Ba₂Fe₂Zn₂GeAs₃ [Pm] was studied in r²SCAN, where its net moment equals 0.0 μB per atom.

Within r²SCAN, InBi [P63mc] is found to have a net moment of 0.0 μB per atom.

Cd₂BeO₃ [Cmc2₁] was studied in r²SCAN, where its net moment equals 0.0 μB per atom.

Within r2SCAN+rVV10, Ta₂O₄(CO₃) [C2/c] is found to have a net moment of 0.0 μB per atom.

Within r²SCAN, MnAl₂ [P4/mmm] is found to have a net moment of 0.0 μB per atom.

Within r2SCAN+rVV10, SrLuCuTe₃ [Cmcm] is found to have a net moment of 0.0 μB per atom.

LaNbSe₄ [P2₁/c] was studied in r2SCAN+rVV10, where its net moment equals 0.0 μB per atom.

YMn₂AlZr₂N₆ [Cm] was studied in r²SCAN, where its net moment equals 0.0 μB per atom.

CuFe2O2F4 [P42/mnm] was studied in r2SCAN+U, where its net moment equals 0.0 μB per atom.

Mg₃GeO₅ [P4/nmm] was studied in r²SCAN, where its net moment equals 0.0 μB per atom.

Within r2SCAN+U+rVV10, Fe₂O(AsF₆)₄F [Pmc2₁] is found to have a net moment of 0.0 μB per atom.

Within r²SCAN, MnInAl2 [P4/nmm] (remark: the magnetic order is undecided) is found to have a net moment of 0.1 μB per atom.

zirconium trisulfide [P2₁/m] was studied in r2SCAN+rVV10, where its net moment equals 0.0 μB per atom.

Fe₄Ge₃ [P3̄m1] was studied in r²SCAN (remark: the magnetic order is undecided), where its net moment equals 0.7 μB per atom.

Within r²SCAN, CoTiN [P4/nmm] (remark: the magnetic order is undecided) is found to have a net moment of 0.6 μB per atom.

Within r²SCAN, Sr₂Lu₂O₅ [Cmc2₁] is found to have a net moment of 0.0 μB per atom.

BaWC₂ [Cm] was studied in r2SCAN+rVV10 (remark: the magnetic order is undecided), where its net moment equals 0.0 μB per atom.

SrScBrO6 [P312] was studied in r²SCAN, where its net moment equals 0.0 μB per atom.

HoTi₂Al [P1̄] was studied in r²SCAN (remark: 4f moments left out), where its net moment equals 0.0 μB per atom.

PdRuMoO₆ [P1] was studied in r²SCAN (remark: the magnetic order is undecided), where its net moment equals 0.1 μB per atom.

Within r²SCAN, Ba2Mn2Ni4BeSiAs4 [I4/mmm] is found to have a net moment of 0.0 μB per atom.

Within r²SCAN, Pr₂Cd₆O₈(O₂) [P1̄] (remark: 4f moments left out) is found to have a net moment of 0.0 μB per atom.

Within r2SCAN+rVV10, ZnScInSe4 [Imma] is found to have a net moment of 0.0 μB per atom.

Within r2SCAN+rVV10, platinum diarsenide [R3̄m] is found to have a net moment of 0.0 μB per atom.

FeCoAl3 [P3m1] was studied in r²SCAN, where its net moment equals 0.0 μB per atom.

Within r2SCAN+rVV10, RuNb₂O₇ [C2/c] is found to have a net moment of 0.0 μB per atom.

Tl2Hg3Te4 [Pmc21] was studied in r2SCAN+rVV10, where its net moment equals 0.0 μB per atom.

CaZrWN₄ [P1̄] was studied in r²SCAN, where its net moment equals 0.0 μB per atom.

ScAs3Se6 [Cm] was studied in r2SCAN+rVV10, where its net moment equals 0.0 μB per atom.

Within r²SCAN, NiFeSe₄ [P2/m] is found to have a net moment of 0.0 μB per atom.

Within HSE06, Ra₂LaMoO₆ [C2/m] is found to have a net moment of 0.0 μB per atom.

Within r²SCAN, CuSiO [P1̄] is found to have a net moment of 0.0 μB per atom.